Calculated properties

Li2ZnGaAlS5 in C2 | r²SCAN+rVV10 | total magnetic moment per atom: 0.00 μ_B/atom
Ge2 S1 Se1 in #160 | the study of doping limits (r²SCAN+rVV10, against HSE06's band edges) | p-type doping limit relative to the valence band maximum: -0.56 eV | n-type doping limit below the conduction band minimum: 0.55 eV
KTaW2Te3 in P21/m, (100) surface | r²SCAN+rVV10 | work function Φ: 4.14 eV
Cs1 F3 Tl1 in #225 | r²SCAN+rVV10 | shear modulus: 13 GPa | Young's modulus (Y): 36 GPa